| Compound | Space group | System | Theory | Result |
|---|---|---|---|---|
| RhPt2 | Immm, #71 | without spin polarization | r2SCAN meta-GGA | formation energy -0.01 eV/atom |
| α-Zr5Si4(100) | - | - | r2SCAN meta-GGA | work function 3.96 eV |
| La2HgO2S2 | P42/nmc, #137 | - | r2SCAN meta-GGA | density 6.57 g/cm³; energy above competing phases 22 meV/atom; cohesive energy 5.36 eV/atom |
| Sr2SBr2 | P-3m1, #164 | - | r2SCAN+rVV10 | theoretical excess of a free layer's least direct gap over its band gap 0.35 eV; depth of a free layer's highest filled level below the vacuum's 7.49 eV; step in the vacuum level across a free layer 0.00 eV; theoretical excess of a free layer's band gap over the crystal's 0.26 eV; net moment of a free layer 0 μB per nm² |